Simulation summary

crystal  symmetry  functional  result
orthorhombic AgI4LiNa2  Pmn21  r2SCAN+rVV10  calculated minimum direct band gap with spin-orbit coupling 3.32 eV
triclinic FeHLiO5P  P-1  r2SCAN+U  effective hole mass along a direction tilted 17° from the normal to the b–c plane 3.0 m_0; hole effective mass at 21 degrees from the crystallographic c direction 8.9 m_0; hole effective mass mh* at 16° from [010] 17 m_0
monoclinic AgCdCl4  P21/c  HSE06  calculated smallest direct gap 1.56 eV
tetragonal Ga4La9  I4/m  r2SCAN  (ρλ)_max (worst transport axis) 40.8 ×10⁻¹⁶ Ω m²
orthorhombic BaCdS2  Pnma  r2SCAN+rVV10  elastic constant C44 30.6 GPa; elastic constant C55 13.3 GPa; elastic constant C66 27.4 GPa
monoclinic CsPuSe4V  P21/m  r2SCAN+rVV10  magnetic moment 0.86 μB per atom
cubic F2Hg3S2  I213  r2SCAN shifted to the HSE06 gap  RI (long-wavelength limit) 2.31; ε∞ 5.33; refractive index at a wavelength of 589 nm 2.41; Vd 16; optical absorption edge at 1 μm⁻¹ (direct transitions only) 3.45 eV; calculated excess of the optical onset over the energy gap 0.19 eV
BaAgSb2  P4/nmm  r2SCAN+rVV10  R(450 nm) 29 %; R(550 nm) 24 %; R(633 nm) 53 %; R(650 nm) 58 %